First-principles data

Within DFT (r2SCAN), WP in P6$_{3}$mc is found to have a ΔH$_{f}$ of 0.15 eV per atom. Within SevenNet-l3i5+D3(BJ) (machine-learned potential), ZrSn$_{3}$Se$_{8}$ in P$\bar{3}$m1 is found to have a volume per atom of 25.9 A^3/atom. cubic Laves phase TiCo$_{2}$ (-1.5% [001] uniaxial strain) was studied in DFT (PBEsol), where its crystallographic density D$_{x}$ equals 7.829 g/cm^3, its ⟨d$_{NN}$⟩ equals 2.436 angstrom, its minimum first-shell distance around Co equals 2.309 angstrom, its maximum first-shell bond length around cobalt equals 2.332 angstrom and its strain averaged over the two transverse directions equals 0.489 %. Li$_{3}$TlTe$_{3}$ in Pm$\bar{3}$m (biaxial ε$_{∥}$ = -0.5%, (111) plane) was studied in MACE-MPA-0 (machine-learned potential), where its volume per atom equals 31.7 A^3/atom. Within rigid-ion Morse (force field), ordered Sn$_{0.25}$Si$_{0.75}$O$_{2}$ in C2 (remark: without LO-TO splitting) is found to have a highest-frequency Γ mode without LO–TO splitting of 1057 1/cm. Ga2AlP2As in P3m1 was studied in DFT (PBEsol), where its hole eff. mass (directional harmonic avg.) equals 0.202 m_0. Mn$_{2}$SnO$_{5}$ in Cmcm was studied in PBE+U, where its calculated band gap on the k-point mesh, which may exceed the true gap (0 if below 0.1 eV) equals 0.94 eV. SnSi$_{2}$O$_{6}$ in C2 (biaxial ε$_{∥}$ = -1.5%, (001) plane) was studied in CHGNet 0.3.0 (machine-learned potential), where its strain energy equals 0.505 meV per atom and its average of the two in-plane principal stresses (tension taken as positive) equals -0.412 GPa. ordered Zr$_{0.4}$Ti$_{0.6}$N in I4/mmm (biaxial ε$_{∥}$ = -1.5%, (001) plane) was studied in DFT (PBEsol), where its volume per atom equals 10.2 A^3/atom. Within DFT (PBE), matlockite-type SrFBr in P4/nmm (remark: without LO-TO splitting) is found to have a highest-frequency Γ mode without LO–TO splitting of 278 1/cm. Within mBJ, KYHf$_{2}$O$_{6}$ in Amm2 (same cell size and shape as KLaHf$_{2}$O$_{6}$) is found to have an electron effective mass m* of 1.53 m_0. Ga$_{8}$P$_{3}$NAs$_{4}$ in R3m was studied in DFT (PBEsol) (remark: doubtful), where its elastic stiffness coefficient c$_{44}$ equals 41.25 GPa, its Hill-averaged Poisson ratio equals 0.252, its Vickers hardness (empirical model) equals 7.189 GPa, its longitudinal wave velocity of the polycrystalline aggregate equals 5.369 km s⁻¹, its transverse wave speed c$_{T}$ in a polycrystalline solid equals 3.092 km s⁻¹ and its θ$_{D}$^el equals 376.0 K.